r2SCAN+rVV10 gives Na3GeTe3 in C2/c a density of 3.99 g/cm³, an energy above competing phases of 30 meV/atom and a cohesive energy of 2.90 eV/atom. In the lab, Na3GeTe3 (monoclinic) shows a density of 3.91 g/cm³ (X-ray density).
r²SCAN predicts that orthorhombic In5Co2Zr2Hf2 in Pbam, orthorhombic has a density of 9.38 g/cm³, a cohesive energy of 4.50 eV/atom and a states at Fermi level of 0.48 per eV per atom.
r²SCAN predicts that cubic Co4Fe3Mn in Im-3m, cubic has a density of 8.27 g/cm³, an energy above competing phases of -2 meV/atom, a cohesive energy of 4.75 eV/atom and a states at Fermi level of 0.17 per eV per atom.
r²SCAN gives rhombohedral Cd2Li2O3 in R-3m, rhombohedral a density of 6.21 g/cm³, an energy above competing phases of 0 meV/atom and a cohesive energy of 3.54 eV/atom.
r²SCAN predicts that BiGeTe3 in P-31m has a density of 6.14 g/cm³, an energy above competing phases of -37 meV/atom and a cohesive energy of 2.79 eV/atom.
r²SCAN predicts that cubic Ni16Sc6Si7 in Fm-3m, cubic has a density of 6.38 g/cm³, a cohesive energy of 5.29 eV/atom and a states at Fermi level of 0.657 per eV per atom.
r²SCAN predicts that MgMnGe in P4/nmm has a density of 4.80 g/cm³, an energy above competing phases of -36 meV/atom, a cohesive energy of 3.24 eV/atom and a states at Fermi level of 0.29 per eV per atom.
r2SCAN+rVV10 predicts that tetragonal BaGe2P2 in P42mc, tetragonal has a density of 4.66 g/cm³, an energy above competing phases of -21 meV/atom and a cohesive energy of 4.13 eV/atom. As measured, BaGe2P2 (P42mc) has a density of 4.6 g/cm³ (single crystal, measured density).
r²SCAN predicts that orthorhombic Au3Ti in Pmmn, orthorhombic has a density of 15.65 g/cm³, an energy above competing phases of 17 meV/atom, a cohesive energy of 4.10 eV/atom and a states at Fermi level of 0.33 per eV per atom.
r²SCAN predicts that trigonal Ti6B in P-31c, trigonal (no spin) has a density of 4.35 g/cm³, a cohesive energy of 4.94 eV/atom and a states at Fermi level of 1.387 per eV per atom.
r²SCAN predicts that monoclinic W2Ti2C3 in C2/m, monoclinic has a density of 10.54 g/cm³, an energy above competing phases of 57 meV/atom, a cohesive energy of 7.46 eV/atom and a states at Fermi level of 0.32 per eV per atom.
r²SCAN gives Sr8ZnMn3Ge8O4S24 in I-4 a density of 3.46 g/cm³, an energy above competing phases of 0 meV/atom and a cohesive energy of 4.36 eV/atom.
r²SCAN gives orthorhombic Zr2S in Pnnm, orthorhombic a density of 6.36 g/cm³, an energy above competing phases of -4 meV/atom, a cohesive energy of 6.03 eV/atom and a states at Fermi level of 0.55 per eV per atom.
PBEsol predicts that C40 VSi2 has a density of 4.77 g/cm³, an energy above competing phases of -208 meV/atom and a states at Fermi level of 0.70 per eV per atom. Measurements on VSi2 (P6422) find a density of 4.71 g/cm³ (C40, calculated from X-ray cell).
r²SCAN predicts that double perovskite WMgBa2O6 in Fm-3m, cubic has a density of 7.21 g/cm³, an energy above competing phases of -54 meV/atom and a cohesive energy of 6.08 eV/atom.
r²SCAN predicts that cubic Ni6Lu3Si2 in Im-3m, cubic has a density of 9.78 g/cm³, an energy above competing phases of -17 meV/atom, a cohesive energy of 5.25 eV/atom and a states at Fermi level of 0.27 per eV per atom.
r2SCAN+rVV10 predicts that tetragonal SnIn4Se8 in I-4, tetragonal has a density of 5.27 g/cm³, an energy above competing phases of 31 meV/atom and a cohesive energy of 3.33 eV/atom.
r2SCAN+D4 gives 1T'-MoTe2 a density of 7.39 g/cm³, an energy above competing phases of 15 meV/atom and a states at Fermi level of 0.20 per eV per atom. In experiments on it, the density is 7.67 g/cm³ (β, monoclinic).
r²SCAN predicts that Sr2Ca2N3 in C2/m has a density of 3.40 g/cm³ and a cohesive energy of 3.84 eV/atom.
r²SCAN gives triclinic VBi3O7 in P-1, triclinic a density of 7.63 g/cm³, an energy above competing phases of -18 meV/atom and a cohesive energy of 4.62 eV/atom.
r²SCAN predicts that monoclinic Zn7Pt4La3 in C2/m, monoclinic has a density of 10.25 g/cm³, an energy above competing phases of 23 meV/atom, a cohesive energy of 3.98 eV/atom and a states at Fermi level of 0.51 per eV per atom.
r²SCAN gives hexagonal Ho3Ge4Si in P-62c, hexagonal a density of 8.13 g/cm³, an energy above competing phases of -8 meV/atom and a states at Fermi level of 0.28 per eV per atom.
r2SCAN+rVV10 gives tetragonal Bi2Sr4O in I4/mmm, tetragonal a density of 5.97 g/cm³, an energy above competing phases of -72 meV/atom and a cohesive energy of 3.98 eV/atom.
r2SCAN+D4 predicts that Nb2SiTe4 in P-1 has a density of 6.58 g/cm³ and an energy above competing phases of -29 meV/atom.
r2SCAN+rVV10 gives tetragonal ordered Mg0.6Hg0.4Te in I-4m2, tetragonal a density of 5.44 g/cm³, an energy above competing phases of 8 meV/atom and a cohesive energy of 2.60 eV/atom.
r2SCAN+rVV10 gives monoclinic Zr24P8H in P2, monoclinic a density of 6.44 g/cm³, an energy above competing phases of 3 meV/atom, a cohesive energy of 6.24 eV/atom and a states at Fermi level of 0.67 per eV per atom.
r2SCAN+rVV10 predicts that defect chalcopyrite Ga2CdTe4 has a density of 5.66 g/cm³, an energy above competing phases of -16 meV/atom and a cohesive energy of 2.93 eV/atom. Experimentally, it has a density of 5.77 g/cm³ (defect chalcopyrite).
r²SCAN gives tetragonal Ga2Y4N in I4/mmm, tetragonal a density of 5.18 g/cm³, an energy above competing phases of 83 meV/atom, a cohesive energy of 4.79 eV/atom and a states at Fermi level of 0.44 per eV per atom.
r²SCAN predicts that orthorhombic Al4NiCa in Cmcm, orthorhombic has a density of 3.28 g/cm³, an energy above competing phases of 25 meV/atom, a cohesive energy of 3.95 eV/atom and a states at Fermi level of 0.30 per eV per atom.
r2SCAN+rVV10 predicts that cubic WZnSrBaO6 in F-43m, cubic has a density of 7.35 g/cm³, an energy above competing phases of 13 meV/atom and a cohesive energy of 5.87 eV/atom.
r²SCAN predicts that MnFe3Al4 in P4/mmm has a density of 5.34 g/cm³, an energy above competing phases of 27 meV/atom and a cohesive energy of 4.19 eV/atom.
r²SCAN gives orthorhombic Ti2Si3 in Pmmn, orthorhombic a density of 4.14 g/cm³, an energy above competing phases of 7 meV/atom, a cohesive energy of 5.31 eV/atom and a states at Fermi level of 0.37 per eV per atom.